Simulation summary

polar orthorhombic hafnia (Pca2₁), pair made of a nitrogen substitutional on oxygen and a silicon substitutional on hafnium (NO–SiHf), charge 0, spin 1/2, on the O site with 3 Hf at a mean 2.10 Å, about C1 symmetry, nucleus: Hf with 6 O at 2.11 to 2.29 Å and 1 N at 2.29 Å, 2.29 Å from the atom with the most spin
functional: HSE06
remark: this charge is never the stable one; the electron may be partly the host's own
N↑ − N↓ in the atom's Voronoi cell: -0.007 electrons
integrated s spin density inside the atomic PAW sphere: -0.001 electrons
site-projected net spin of p character (PAW sphere): -0.001 electrons
d-projected spin magnetization within the atom's PAW sphere: -0.008 electrons